Sn2GeSi [R3m], In substituting for Sn (next to 1 Ge and 3 Si), 1 in 14
functional: PBE+D3(BJ)
remark: doubtful: it includes the strain energy of another functional's geometry
substitution energy: 0.36 eV

BiSbSTe2 [R3m], phosphorus replacing sulfur, 1 in 7
functional: DFT-LDA
remark: doubtful: it includes the strain energy of another functional's geometry
substitution energy: 1.51 eV

magnesium indium sulfide [I41/amd], silver replacing magnesium, 1 in 4
functional: DFT (PBE)
remark: doubtful: it includes the strain energy of another functional's geometry
substitution energy: 3.31 eV

rock-salt HfC [Fm-3m], N substituting for C, 1 in 16
functional: r2SCAN meta-GGA
substitution energy: -2.32 eV